DFT results

* antimony(III) sulfide in C2/m: HSE06@PBE computed minimum direct energy gap 1.579 eV; vs experimental value: Sb2S3 (Pnma): smallest direct gap = 1.72 eV (single crystal, direct, optical absorption)
* ordered Sb2Se1.5Te1.5 in Pm, nanosheet, 2L: PBE+D3(BJ) (remark: doubtful) electron affinity 4.2 eV
* Cd3Mg5S5Se3 in Cm: PBE E_form -1.1 eV per atom
* HfGeSiN4 in Cc: PET-OMAD-S (machine-learned potential) Hill shear modulus 77.85 GPa, VRH-averaged elastic modulus E 203.8 GPa, largest normal-mode wavenumber at the simulation cell's Brillouin-zone center 882.4 cm⁻¹, Hill-averaged Poisson ratio 0.309, aggregate compressional wave velocity VP 6.355 km s⁻¹, transverse elastic wave velocity in the polycrystal 3.340 km s⁻¹
* Cd2MnS3 in Imm2: PBEsol harmonic average of the effective mass of holes over crystal directions 0.217 m_e, Hill shear modulus 16.86 GPa, VRH-averaged elastic modulus E 46.49 GPa, highest spin moment of any atom 4.110 μ_B
* YRu2Si2 (100) in I4/mmm, slab thickness = 4.1 Å: r2SCAN DOS within ~0.2 eV of EF 0.918 states/eV per atom
* Zn2GeSiN4 in Pc: PBE+D3 E_form -0.7 eV per atom
* Al3AsSb2 in P3m1: PBE mean atomic volume 28 A^3/atom
* WNbS2Se2 in P3m1, neutral Se vacancy (next to 3 Nb), 24-atom cell: optB86b-vdW DOS within ~0.4 eV of EF 0.265 states/eV per atom
* Mo4SSe3Te4 in Pm, neutral Se vacancy (site 1 of 3), 24-atom cell, from the pure elements: rev-vdW-DF2 defect formation enthalpy ΔHf 3.2 eV
* NbCo3 (0001) in P6_3/mmc, slab thickness = 4.1 Å: PBEsol (remark: doubtful: it includes the strain energy of another functional's geometry) E_surf 2.9 J/m^2
* ordered Sb2Se0.5Te2.5 in C2/m: HSE06 (remark: doubtful: the step to a band edge, which was taken from another method's bands, may not hold here) computed band gap 0.0 eV